Relaxed structures from a DFT study of the reaction Mo((CH3)3CN)2Cl2* → Mo((CH3)3CN)2Cl* + Cl* on Mo(110) precovered with 9.1 NH per nm²

They can include metastable forms and reference structures, such as a clean host or a free molecule. Learned potentials proposed many of the starting structures, and made any amorphous part.

A slab (H16Mo100N16), relaxed in rev-vdW-DF2 with the first 50 atoms held:
132
Lattice="13.6343 0 0 -4.5448 12.8545 0 0 0 25" pbc="T T F"
Mo 0 0 6
Mo 2.727 0 6
Mo 5.454 0 6
Mo 8.181 0 6
Mo 10.907 0 6
Mo -0.909 2.571 6
Mo 1.818 2.571 6
Mo 4.545 2.571 6
Mo 7.272 2.571 6
Mo 9.998 2.571 6
Mo -1.818 5.142 6
Mo 0.909 5.142 6
Mo 3.636 5.142 6
Mo 6.363 5.142 6
Mo 9.089 5.142 6
Mo -2.727 7.713 6
Mo 0 7.713 6
Mo 2.727 7.713 6
Mo 5.454 7.713 6
Mo 8.181 7.713 6
Mo -3.636 10.284 6
Mo -0.909 10.284 6
Mo 1.818 10.284 6
Mo 4.545 10.284 6
Mo 7.272 10.284 6
Mo 0.909 1.286 8.226
Mo 3.636 1.286 8.226
Mo 6.363 1.286 8.226
Mo 9.089 1.286 8.226
Mo 11.816 1.286 8.226
Mo 0 3.856 8.226
Mo 2.727 3.856 8.226
Mo 5.454 3.856 8.226
Mo 8.181 3.856 8.226
Mo 10.907 3.856 8.226
Mo -0.909 6.427 8.226
Mo 1.818 6.427 8.226
Mo 4.545 6.427 8.226
Mo 7.272 6.427 8.226
Mo 9.999 6.427 8.226
Mo -1.818 8.998 8.226
Mo 0.909 8.998 8.226
Mo 3.636 8.998 8.226
Mo 6.363 8.998 8.226
Mo 9.089 8.998 8.226
Mo -2.727 11.569 8.226
Mo 0 11.569 8.226
Mo 2.727 11.569 8.226
Mo 5.454 11.569 8.226
Mo 8.181 11.569 8.226
Mo 0.006 0.018 10.442
Mo 2.742 0.005 10.438
Mo 10.92 0.016 10.43
Mo 4.509 2.562 10.445
Mo 11.738 5.117 10.439
Mo 0 7.709 10.438
Mo 8.168 7.753 10.448
Mo -3.562 10.311 10.403
Mo 4.59 10.315 10.445
Mo 0.926 12.832 10.428
Mo 3.654 12.853 10.442
Mo 1.777 2.561 10.47
Mo 7.237 2.552 10.464
Mo 9.969 2.562 10.473
Mo 12.696 2.559 10.467
Mo 0.83 5.128 10.467
Mo 3.543 5.145 10.457
Mo 6.279 5.144 10.46
Mo 9.011 5.161 10.471
Mo -2.73 7.742 10.459
Mo 2.699 7.716 10.457
Mo 5.428 7.751 10.468
Mo -0.836 10.265 10.465
Mo 1.886 10.286 10.48
Mo 7.326 10.331 10.455
Mo 3.779 1.276 12.617
Mo 6.383 1.364 12.631
Mo -1.687 8.953 12.62
Mo 9.314 9.119 12.642
Mo -2.63 11.567 12.564
Mo -0.005 11.613 12.636
Mo 8.342 11.567 12.591
Mo 1.045 1.286 12.705
Mo 9.116 1.356 12.68
Mo 5.343 3.971 12.701
Mo -1.306 6.32 12.67
Mo 1.356 6.391 12.715
Mo 4.072 6.439 12.7
Mo 6.851 6.469 12.686
Mo 9.667 6.457 12.664
Mo 6.696 9.044 12.665
Mo 1.15 9.052 12.7
Mo 3.974 9.089 12.696
Mo 2.778 11.576 12.717
Mo 5.543 11.657 12.726
Mo 11.902 1.279 12.768
Mo -0.133 3.833 12.772
Mo 2.635 3.862 12.771
Mo 8.04 3.933 12.754
Mo 10.758 3.865 12.761
N 2.634 7.783 13.746
N 5.404 7.754 13.742
N 8.235 7.715 13.761
N -0.21 7.768 13.753
N 7.728 2.204 13.949
N -0.288 2.132 13.999
N 2.506 2.125 13.955
N 10.522 2.178 13.977
N -1.471 4.777 14.011
N 1.271 4.771 14.018
N 4.013 4.808 14.01
N 6.704 4.868 13.986
N 9.445 4.876 13.975
N 1.301 10.744 13.96
N 4.179 10.734 14.013
N 7.027 12.377 13.962
H 8.224 7.729 14.79
H -0.197 7.762 14.782
H 2.659 7.776 14.778
H 5.428 7.761 14.774
H 2.454 2.133 14.979
H -0.29 2.173 15.025
H 10.424 2.21 14.998
H 7.684 2.261 14.972
H 1.221 4.744 15.044
H -1.517 4.795 15.036
H 4.03 4.79 15.037
H 6.617 4.883 15.009
H 9.388 4.926 14.999
H 4.178 10.726 15.041
H 1.347 10.764 14.986
H 7.064 12.434 14.986
